Simulation summary

compound & space group & measured & method & ΔHf [eV/atom] \\
\hline
TiWC2 & R-3m & - & DFT (r2SCAN) & -0.56 \\
sodium antimony disulfide & P1 & - & hybrid DFT (HSE06) & -0.72 \\
IrSiTe & P2_1/c & - & r2SCAN+rVV10 & -0.55 \\
SmCu(CN2)2 & Pbcn & - & DFT (r2SCAN) & -0.47 \\
TaN & P-62m & TaN (phase not stated): formation enthalpy = -58.2 kcal/mol (298 K) & DFT (r2SCAN) & -1.36 \\
CsPd15S2 & P-3 & - & DFT (r2SCAN) & -0.16 \\
Zr4GaPb2N2 & P3m1 & - & DFT (r2SCAN) & -1.00 \\
CsTlSn2O3 & P2_13 & - & DFT (r2SCAN) & -1.32 \\
rubidium tin trichloride & P2_1 & - & r2SCAN+rVV10 & -1.67 \\
LiMgVO4 & I-4 & - & r2SCAN+U & -2.57 \\
AuReN2 & P-6m2 & - & DFT (r2SCAN) & -0.04 \\
TaW2C3 & P-62m & - & DFT (r2SCAN) & -0.19 \\
Ni23Pt19 & Cmmm & - & DFT (r2SCAN) & -0.08 \\
La6Cu16Al7 & Fm-3m & - & DFT (r2SCAN) & -0.27 \\
HfZn & R-3m & - & DFT (r2SCAN) & -0.23 \\
RbSn2As2 & C2/m & - & r2SCAN+rVV10 & -0.35 \\
CaAl2P2 & P6_3/mmc & - & r2SCAN+rVV10 & -0.89 \\
Ba2SrUO6 & P2_1/c & Ba2SrUO6 (perovskite type): formation enthalpy = -3257.3 kJ/mol (298.15 K, solution calorimetry) & hybrid DFT (HSE06) & -3.22 \\
Lu2CrO6 & C2/c & - & DFT (r2SCAN) & -2.95 \\
Ta2RuAu & Pmma & - & DFT (r2SCAN) & -0.17 \\
Ta36AuSi17C18 & R3m & - & DFT (r2SCAN) & -0.56 \\
La2Cu3O2 & P-3m1 & - & DFT (r2SCAN) & -1.74 \\
Mg2Hf3Zr2O12 & P-1 & - & DFT (r2SCAN) & -3.57 \\
Si3AsN3 & P63mc & - & hybrid DFT (HSE06) & -0.64 \\